Computed values

LiTaO₂ (space group P6₃/mmc) by r2SCAN meta-GGA => heat of formation -2.5 eV/atom